When gaseous RuI4⁻ (sextet, anion of: ruthenium tetraiodide) is calculated with B2GP-PLYP-D3(BJ)//ωB97X-D3(BJ) (remark: a ground state's spin is unsure), the ΔE$_{el}$(sextet → quartet) is 0.10 eV and the ΔE$_{el}$(S = 5/2 → S = 1/2) is -0.02 eV.

When gaseous MoEtCl⁻ (sextet, rearranged, anion of: chloro(ethyl)molybdenum) is calculated with PBE0-D3(BJ)//ωB97X-D3(BJ), the ΔE$_{el}$(sextet → quartet) is 0.51 eV.

We ran B2GP-PLYP-D3(BJ)//ωB97X-D3(BJ) on gaseous RuI2⁺ (sextet, cation of: ruthenium diiodide) (remark: a ground state's spin is unsure) and found that its ΔE$_{el}$(sextet → quartet) is 0.08 eV.

When gaseous Mo(O2CH)2⁻ (sextet, rearranged, anion of: bis(formato)molybdenum) is calculated with PBE0-D3(BJ)//ωB97X-D3(BJ) (remark: a ground state's spin is unsure), the ΔE$_{el}$(sextet → quartet) is 0.39 eV.

When gaseous Fe(acac)2⁺ (sextet, cation of: bis(acetylacetonato)iron) is calculated with r2SCAN-D4//ωB97X-D3(BJ), the ΔE$_{el}$(sextet → quartet) is 0.03 eV.

When gaseous Mo(C2H4)⁺ (sextet, cation of: (ethylene)molybdenum) is calculated with r2SCAN-D4//ωB97X-D3(BJ), the ΔE$_{el}$(sextet → quartet) is 0.57 eV.

When gaseous NbCl⁻ (sextet, anion of: niobium monochloride) is calculated with r2SCAN-D4//ωB97X-D3(BJ) (remark: a ground state's spin is unsure), the ΔE$_{el}$(sextet → quartet) is 0.39 eV.

When gaseous MnOCl⁺ (sextet, rearranged, cation of: chlorooxomanganese) is calculated with ωB97M-V//ωB97X-D3(BJ) (remark: the quartet is spin-contaminated, so the true gap may differ much; a ground state's spin is unsure), the ΔE$_{el}$(sextet → quartet) is 0.32 eV.